Calculated properties

## MgHf<sub>3</sub>O<sub>4</sub> in Pm-3m
r2SCAN results
remark: without LO-TO splitting
highest optical phonon frequency at Γ: 383 cm⁻¹

## Al<sub>5</sub>As<sub>2</sub>Sb<sub>3</sub> in Imm2
PET-OMat-S (machine-learned potential) results
remark: without LO-TO splitting
highest optical phonon frequency at Γ: 337 cm⁻¹